Simulation summary

r²SCAN+rVV10 run on amorphous HfO2, reaction Hf-O + NH3 → Hf-NH2 + H-O of one molecule with one Hf-O bond, at one 2.25 Å bond picked as typical, with the attacked Hf bonded to 6 O, and the leaving O to 3 Hf at angles of 106° and 140° to the bond, at the transition state (remark: a learned potential made the glass; other bonds change too; the attacked bond doesn't fully break) finished: QTAIM charge of the attacked Hf center = 2.61 e, Bader charge of the leaving oxygen = -1.28 e, Bader charge on the N atom of the molecule = -1.51 e, net Bader charge on the transferring H = 0.54 e
LAK on r²SCAN geometries run on amorphous InGaZnO4 of low density (5.24 g/cm³), O atom (bonded to 2 In, 1 Ga and 1 Zn at 1.88 to 2.29 Å), defect-free, quenched sample 2 (remark: such values missed their lab check; a learned potential made the glass; the sign means little, as η is near 1) finished: oxygen-17 quadrupolar coupling C_Q = -2.69 MHz
scalar-relativistic ωB97M-V run on free pair of neutral technetium and palladium atoms, lowest electronic state found, relative to the separated-atom limit (remark: not checked against measurements) finished: V(r = 1.3 Å) = 45.14 eV, V(r = 1.4 Å) = 27.82 eV, V(r = 1.5 Å) = 17.31 eV, V(r = 1.6 Å) = 10.80 eV, V(r = 1.8 Å) = 3.375 eV, V(r = 2 Å) = -0.118 eV
r²SCAN with HSE06 band edges run on alpha-aluminum trifluoride [R-3c], S at the F position, best-case growth conditions for incorporation, μ_S = 0 eV and μ_F = -4.13 eV with the elemental standard states as zero (remark: not checked against measurements) finished: defect formation energy of the +1 charge state for E_F at the valence band edge = -0.76 eV, defect formation energy of the 0 charge state for E_F at the valence band edge = 2.92 eV, defect formation energy of the -1 charge state for E_F at the valence band edge = 9.43 eV, defect formation energy E^f for a mid-gap Fermi level = 2.92 eV